Simulation summary

HISS run on anti-CdI2-type Ti2O (P-3m1), +2% uniaxial strain along [1-100] (remark: without LO-TO splitting) finished: highest Γ-point phonon frequency = 508 cm^-1
HSE06 hybrid DFT run on ordered Cd0.75Hg0.25Te (R3m, no. 160), +2.25% strain along [1-100], no Poisson relaxation (remark: without LO-TO splitting) finished: highest Γ-point phonon frequency = 151 cm^-1
DFT (PBEsol) run on Hf2Mn3Ir (R-3m, no. 166), (11-20)-plane biaxial strain: -2% (remark: not the ground state; doubtful; without LO-TO splitting) finished: highest Γ-point phonon frequency = 337 cm^-1
PET-OMat-S (machine-learned potential) run on AgCuF6 (P312, no. 149), shear strain of +2.4% between the [11-20] and [1-100] directions (remark: without LO-TO splitting) finished: highest Γ-point phonon frequency = 475 cm^-1
DFT (PBEsol) run on Ru2GeSb (Pmc2_1, no. 26) (remark: without LO-TO splitting) finished: highest Γ-point phonon frequency = 281 cm^-1
DFT (PBEsol) run on Sr4SbTe2Cl (I4/mmm, no. 139) (remark: without LO-TO splitting) finished: highest Γ-point phonon frequency = 140 cm^-1
SevenNet-0+D3(BJ) (machine-learned potential) run on GeSbSe3 (R-3, no. 148) (remark: without LO-TO splitting) finished: highest Γ-point phonon frequency = 258 cm^-1
r2SCAN meta-GGA run on Zr2PdAl3 (R-3m), -1.5% uniaxial strain along [1-100] (remark: without LO-TO splitting) finished: highest Γ-point phonon frequency = 466 cm^-1
r2SCAN meta-GGA run on Rb3CdH5 (I4/mcm), +2.4% biaxial strain in the (001) plane, other dimensions held (remark: without LO-TO splitting) finished: highest Γ-point phonon frequency = 1410 cm^-1
PET-OMat-S (machine-learned potential) run on ordered CdPbS0.5SeTe0.5 (Amm2, no. 38) (remark: without LO-TO splitting) finished: highest Γ-point phonon frequency = 215 cm^-1
DFT (PBEsol) run on ordered YIn0.5Ga0.5N2 (Amm2, no. 38) (remark: without LO-TO splitting) finished: highest Γ-point phonon frequency = 589 cm^-1
DFT (PBEsol) run on Cs2Ag2TiTe4 (C222, no. 21) (remark: without LO-TO splitting) finished: highest Γ-point phonon frequency = 275 cm^-1
optB88-vdW run on Sr2AuP (R3m, no. 160) (remark: without LO-TO splitting) finished: highest Γ-point phonon frequency = 225 cm^-1
DFT (PBEsol) run on Sr2AgAs (R-3m, no. 166) (remark: without LO-TO splitting) finished: highest Γ-point phonon frequency = 150 cm^-1
PBEsol+D3(BJ) run on AgSnSb (F-43m, no. 216), +2.25% strain along [001], no Poisson relaxation (remark: without LO-TO splitting) finished: highest Γ-point phonon frequency = 119 cm^-1
DFT (PBEsol) run on SnGe2Si2 (Imm2) (remark: without LO-TO splitting) finished: highest Γ-point phonon frequency = 442 cm^-1
MACE-MPA-0 (machine-learned potential) run on TiMo3Si2C6 (P3m1, no. 156), +1.5% [0001] uniaxial strain (remark: without LO-TO splitting) finished: highest Γ-point phonon frequency = 651 cm^-1
HSE06 hybrid DFT run on ZrTa2Nb2 (C2/m, no. 12) (remark: without LO-TO splitting) finished: highest Γ-point phonon frequency = 158 cm^-1
HSE06 hybrid DFT run on Mn2As (P4/nmm, no. 129) (remark: without LO-TO splitting) finished: highest Γ-point phonon frequency = 236 cm^-1
DFT (PBEsol) run on NiAs-type ScTe, +1% [1-100] uniaxial strain (remark: without LO-TO splitting) finished: highest Γ-point phonon frequency = 226 cm^-1
MACE-MPA-0 (machine-learned potential) run on YbNi4Zn (F-43m, no. 216) (remark: without LO-TO splitting) finished: highest Γ-point phonon frequency = 306 cm^-1
PET-OMAD-S (machine-learned potential) run on ScCu4Cd (F-43m), on the lattice of ScCu4In (remark: without LO-TO splitting) finished: highest Γ-point phonon frequency = 299 cm^-1
DFT (PBEsol) run on HfNbW2N4 (P3m1) (remark: without LO-TO splitting) finished: highest Γ-point phonon frequency = 646 cm^-1
GFN1-xTB (tight binding) run on ordered AlAs0.8Sb0.2 (I-4m2, no. 119) (remark: without LO-TO splitting) finished: highest Γ-point phonon frequency = 387 cm^-1